Task: estimate the PBE0-D3(BJ)//ωB97X-D3(BJ) result for the gas-phase dissociative ionization e⁻ + Co(O2CH)2 → Co(O2CH)⁺ + O2CH + 2 e⁻ (remark: not checked against measurements).
Answer: thermochemical threshold at 0 K 12.26 eV

Q: What does r²SCAN+rVV10 give for wz-GaN with a cation-site Lu concentration of 33.3% ((0001) film at -1% biaxial strain, one quasi-random Ga32Lu16N48 cell) (remark: this method missed its lab check)?
A: The high-frequency relative permittivity ε_∞ perpendicular to c is 5.79 and the ε_∞,∥ is 5.93.

Q: What does PBEsol + a Boltzmann size-effect model give for orthorhombic NbRh in No. 51 ((001) top surface, current along [010], single crystal with fully diffuse surfaces) (remark: not checked against measurements; its bulk resistivity comes from a calculation that missed its lab check; the lattice has imaginary phonons at 295 K in one or more functionals)?
A: The resistivity of a 5 nm wide square wire at 295 K is 41.0 uOhm cm, the resistivity of a 10 nm wide square wire at 295 K is 36.3 uOhm cm and the resistivity of a 20 nm wide square wire at 295 K is 33.8 uOhm cm.

Task: estimate the r²SCAN result for an Cu atom dissolved interstitially in amorphous CaMgSi2O6 (charge -1, Fermi level at mid-gap, mean over cells' lowest sites) (remark: not checked against measurements; a learned potential made the glass).
Answer: E_sol vs. bulk Cu 3.39 eV and solution energy relative to a free Cu atom -0.51 eV